Calculations on Gd substituting for La in LaIrAl3 [I4mm] (1 in 5) with DFT (PBEsol) yield an average DOS within approximately ±0.4 eV of the Fermi level of 0.623 states/eV per atom, a spin polarisation near the Fermi level of -3.71 %, a cell spin magnetic moment of 7.102 μ_B and a maximum atom-resolved spin moment of 6.976 μ_B. Calculations on a neutral rhodium-on-titanium antisite (next to 8 Ti) in Rh3Ti5 [Im-3m] (32-atom simulation cell) with hybrid DFT (HSE06) yield an average DOS within approximately ±0.4 eV of the Fermi level of 0.705 states/eV per atom. Calculations on alpha-Pa with DFT (r2SCAN) yield an average DOS within approximately ±0.4 eV of the Fermi level of 2.046 states/eV per atom. With hybrid DFT (HSE06), we obtain for a neutral gold-site vacancy (next to 8 Au, 1 Fe and 4 Ni) in Au2FeNi [P4mm] (32-atom simulation cell) an average DOS within approximately ±0.4 eV of the Fermi level of 0.321 states/eV per atom, a spin polarisation near the Fermi level of -31.49 % and a maximum atom-resolved spin moment of 3.488 μ_B.